Simulation summary

YScO3 (space group P63cm), electrons / r2SCAN+SOC / S (600 K, doping 1e+18 cm⁻³) -699 μV/K / S (600 K, doping 1e+19 cm⁻³) -501 μV/K / S (600 K, doping 1e+20 cm⁻³) -303 μV/K / S (600 K, doping 1e+21 cm⁻³) -111 μV/K
Cd₄BeS₅ (cadmium beryllium sulfide) (space group I4̄) / r²SCAN / mean atomic volume 22.6 Å^3/atom
Sc8As4S3 (space group C2/m) / r²SCAN / ħω_p 2.9 eV / RMS Fermi speed 0.37 ×10⁶ m/s / spin-summed Fermi-level DOS 0.49 per eV per atom / electron-phonon coupling strength 0.31 / transport e-ph coupling strength (λ_tr) 0.36 / median phonon energy weighted by α_tr²F(ω)/ω 23 meV
Y2Zr2O7 (space group C2/m), at 300 K / r²SCAN / ω at 50% κ_ph accumulation 52 cm-1 / ω at 90% κ_ph accumulation 257 cm-1